Compound, Space group, System, Theory, Remark, top zone-centre optical mode [1/cm]
Mg1 Pb1 S4 Sn1 Zn1, P2/m, uniaxial strain ∥ [010]: +2.4%, DFT-PBEsol, without LO-TO splitting, 258